Relaxed structures from a DFT study of the gas-phase ligand exchange MoH2Cl2 + SiH4 → MoH3Cl + SiH3Cl

They can include metastable forms and fragments. Learned potentials proposed many of the starting structures.

The reactants' complex (2 Cl, 6 H, 1 Mo and 1 Si atoms, triplet), relaxed in ωB97X-D3(BJ):
10
pbc="F F F"
Mo 0.631 -1.098 -0.44
Cl 2.162 -0.455 1.102
Cl 1.477 -2.503 -1.984
H -0.546 -2.086 0.207
H 0.013 0.095 -1.452
Si -0.707 1.25 0.443
H -0.583 -0.276 0.695
H 0.483 2.013 0.026
H -1.056 1.601 1.843
H -1.873 1.459 -0.44
